DFT results

rev-vdW-DF2 run on the reaction Ir(MeCp)(cod)* → Ir(MeCp)* + cod* on Ir(211), cod: 1,5-cyclooctadiene (remark: DFT didn't follow the whole path; an earlier saddle may be higher) finished: iridium-carbon distance in the activated complex (bond being broken) = 3.24 Å, magnitude of the TS imaginary frequency with the slab atoms held fixed = 91 1/cm, Q_ads^TS (Bader, net) = -0.31 e, ΔE_ZPE‡ for the forward reaction = -0.07 eV